Computed values

harmonic transition-state theory on rev-vdW-DF2 run on splitting of SiICH3* into CH3* and SiI* on the TaSi2(10-12) surface with silicon as the outermost layer (remark: this method missed its lab check on barriers; the surface itself rearranges) finished: log10 of the forward rate constant in s⁻¹ at 200 °C = 3.6, log10 of the forward rate constant in s⁻¹ at 300 °C = 5.1, log10 of the forward rate constant in s⁻¹ at 400 °C = 6.1, log10 of the backward rate constant in site⁻¹ s⁻¹ at 300 °C and unit coverages = 2.0
harmonic transition-state theory on rev-vdW-DF2 run on reaction Rh(cod)(Cp)* → Rh(cod)* + (Cp)* on Rh(111) precovered with 5.1 O per nm², 1.57 nm² cell, cod: 1,5-cyclooctadiene (remark: this method missed its lab check on clean surfaces' barriers; the saddle is mainly another motion than the bond's breaking; may be too fast, as any rise to the separated fragments isn't counted) finished: log10 of the forward rate constant in s⁻¹ at 200 °C = 7.0, log10 of the forward rate constant in s⁻¹ at 300 °C = 7.9, log10 of the forward rate constant in s⁻¹ at 400 °C = 8.5
harmonic transition-state theory on RPBE//rev-vdW-DF2 run on elementary step acac* → CH3CCHC(CH3)O* + O* on CoSi(100) terminated by both Co and Si, acac: acetylacetonate (remark: the barrier may be too low, as DFT didn't follow the whole path) finished: log10 of the forward rate constant in s⁻¹ at 200 °C = 1.1, log10 of the forward rate constant in s⁻¹ at 300 °C = 3.0, log10 of the forward rate constant in s⁻¹ at 400 °C = 4.4, log10 of the backward rate constant in site⁻¹ s⁻¹ at 300 °C and unit coverages = 5.6
harmonic transition-state theory on optB88-vdW//rev-vdW-DF2 run on the reaction CH3CH(CH3)OH* → CH3C(CH3)OH* + H* on Ru(0001) (remark: the same calculation in rev-vdW-DF2 missed its lab check on barriers) finished: log10 of the forward rate constant in s⁻¹ at 200 °C = 4.3, log10 of the forward rate constant in s⁻¹ at 300 °C = 5.7, log10 of the forward rate constant in s⁻¹ at 400 °C = 6.8, log10 of the backward rate constant in site⁻¹ s⁻¹ at 300 °C and unit coverages = 5.4, log10 of the reactive sticking coefficient at 300 °C = -2.7